DFT results

Q: What does r2SCAN give for La₃Li₃Sb₄ in I-43d?
A: The average volume per atom is 26 Å³/atom.

Q: What does mBEEF give for Ti₂FeCo in P4/mmm (remark: doubtful)?
A: The average volume per atom is 13 Å³/atom.

Task: estimate the r2SCAN result for MoWSb₃ in Cm (at 2 gigapascals).
Answer: average volume per atom 21 Å³/atom

Q: What does r2SCAN give for NaSrRhF6 in P312?
A: The average volume per atom is 15 Å³/atom.

Q: What does PBEsol give for Sc₃Te₄ in C2/m?
A: The average volume per atom is 28 Å³/atom.

Task: estimate the mBEEF result for Cd₆TiO₈ in Fm-3m (at 2 gigapascals).
Answer: average volume per atom 14 Å³/atom

Q: What does PBEsol give for TaMoIr6 in P-6m2?
A: The average volume per atom is 14 Å³/atom.

Q: What does PET-MAD-S 1.6 (machine-learned potential) give for In₇Ge₅ in Pmm2?
A: The average volume per atom is 23 Å³/atom.

Q: What does PBEsol give for HfPdAgAl in P4₂/mmc?
A: The average volume per atom is 17 Å³/atom.

Q: What does MACE-MPA-0+D3(BJ) (machine-learned potential) give for YBrClI in P-1 (-1% axial strain in the [010] direction)?
A: The average volume per atom is 31 Å³/atom.

Task: estimate the PET-OMat-S (machine-learned potential) result for NbMoPt6 in P4/mmm (-0.5% biaxial strain in the (001) plane).
Answer: average volume per atom 16 Å³/atom

Task: estimate the PBEsol result for CrCu₂ZnN in P4/mmm (under biaxial strain of -1.5% in the (001) plane).
Answer: average volume per atom 11 Å³/atom

Q: What does LDA give for TiMoS₂Se₂ in P3m1 (+1.5% axial strain in the [11-20] direction)?
A: The average volume per atom is 19 Å³/atom.

Q: What does MACE-MPA-0 (machine-learned potential) give for ordered Cd₀.₂₅Mg₀.₇₅Se in Pmm2?
A: The average volume per atom is 28 Å³/atom.

Q: What does r2SCAN give for Al4B2N2As3P in P1 (at 5 GPa)?
A: The average volume per atom is 14 Å³/atom.

Task: estimate the r2SCAN+D3(BJ) result for ScPt₅Sb in P4/mmm.
Answer: average volume per atom 17 Å³/atom